First-principles data

- GaCuNi in Amm2: HSE12s (remark: doubtful: the k-mesh, or the interpolation on it, may be too coarse) N(E) within ~0.2 eV of E<sub>F</sub> 0.315 states/eV per atom
- V<sub>3</sub>AlO<sub>6</sub> in R3: SOGGA (remark: not the ground state) N(E) within ~0.2 eV of E<sub>F</sub> 0.726 states/eV per atom, spin polarization near the Fermi level 86.13 %, largest single-site spin moment (m<sub>max</sub>) 1.865 μ_B
- IrPt2Pd in P4/mmm, on the lattice of CoPt2Pd: HSE (remark: doubtful) N(E) within ~0.2 eV of E<sub>F</sub> 1.153 states/eV per atom
- CuRh<sub>5</sub> in P4/mmm, at p = 4 GPa: GGA-PBEsol N(E) within ~0.2 eV of E<sub>F</sub> 1.257 states/eV per atom
- Gd3AlC in Pm-3m, -1.2% biaxial strain in the (001) plane: PBEsol+U N(E) within ~0.2 eV of E<sub>F</sub> 0.598 states/eV per atom, spin polarization near the Fermi level -24.04 %, largest single-site spin moment (m<sub>max</sub>) 6.917 μ_B, elastic strain energy 4.037 meV per atom, average in-plane stress (tensile positive) -2.219 GPa
- YNiHgSn2 in I-4m2: r²SCAN N(E) within ~0.2 eV of E<sub>F</sub> 0.279 states/eV per atom
- AgLiAu<sub>6</sub> in Cmmm, under uniaxial strain of -1.5% in the [010] direction: GGA-PBEsol N(E) within ~0.2 eV of E<sub>F</sub> 0.280 states/eV per atom, elastic strain energy 0.575 meV per atom, uniaxial normal stress (compression negative) -0.791 GPa
- SnCdAsSb in R3m, under uniaxial strain of +4.5% in the [0001] direction: rSCAN N(E) within ~0.2 eV of E<sub>F</sub> 0.054 states/eV per atom, elastic strain energy 11.85 meV per atom, uniaxial normal stress (compression negative) 2.573 GPa
- Ni<sub>6</sub>VTa in Cmmm, uniaxial strain ∥ [100]: +3%, transverse dimensions constant: optB88-vdW N(E) within ~0.2 eV of E<sub>F</sub> 0.582 states/eV per atom
- V<sub>3</sub>TiCN<sub>3</sub> in Pm-3m: HSEsol N(E) within ~0.2 eV of E<sub>F</sub> 0.518 states/eV per atom
- Co3PdGeSi3 in R3: r²SCAN N(E) within ~0.2 eV of E<sub>F</sub> 0.423 states/eV per atom
- Pd<sub>2</sub>PtZr in Cmcm: HSE N(E) within ~0.2 eV of E<sub>F</sub> 0.210 states/eV per atom